Computed values

Formula, Space group, Functional, Result
ordered SnSe1.5S0.5, No. 166, r2SCAN+rVV10 shifted to the HSE06 gap, RI at 589 nm (polarization ⊥ c) 3.22; c-axis refractive index at 589 nm 3.03
GdPS4, No. 142, r2SCAN, Vzz(P) 0.37 ×10²¹ V/m²; EFG asymmetry (P) 0.83
Hf-Co-Rh-Cu compound HfCoRhCu, No. 47, r2SCAN, imaginary part of the interband dielectric function at 0.5 eV 20; imaginary part of the interband dielectric function at 0.75 eV 19; imaginary part of the interband dielectric function at 1 eV 18; imaginary part of the interband dielectric function at 1.25 eV 20; imaginary part of the interband dielectric function at 1.5 eV 24; imaginary part of the interband dielectric function at 2 eV 34
C16H18, P21/c, r2SCAN+rVV10, electron DOS effective mass 1.6 m_0; effective conduction band density of states (300 K) 5e+19 cm⁻³; gap to the next-higher conduction band 0.07 eV; effective mass of holes 5.5 m_0; DOS effective mass m*_DOS (holes) 5.4 m_0; effective density of states in the valence band at 300 K 3.2e+20 cm⁻³
CuSF, P-1, r2SCAN, number of electrons in occupied 3d states per Cu atom 9.4; EF-referenced center of mass of the occupied Cu 3d partial DOS -2.39 eV; number of electrons in occupied 3p states per S atom 4.1; EF-referenced center of mass of the occupied S 3p partial DOS -4.47 eV; number of electrons in occupied 2p states per F atom 5.7; EF-referenced center of mass of the occupied F 2p partial DOS -4.66 eV
C18H22N2O6, No. 5, r2SCAN+rVV10, average Bader charge of C 0.46 e; average Bader charge of H 0.06 e; average Bader charge of O -1.20 e; average Bader charge of N -1.24 e
BaGaH4I, C2/m, r2SCAN, distance to the convex hull 30 meV atom⁻¹; E_coh per atom 2.83 eV/atom; D_calc 3.97 g cm⁻³; formation energy with SOC -0.613 eV/atom
Hf2Pt, I4/mmm, r2SCAN, second-order elastic constant C11 265 GPa; second-order elastic constant C12 114 GPa; second-order elastic constant C13 133 GPa; second-order elastic constant C33 179 GPa; second-order elastic constant C44 84.6 GPa; second-order elastic constant C66 73.0 GPa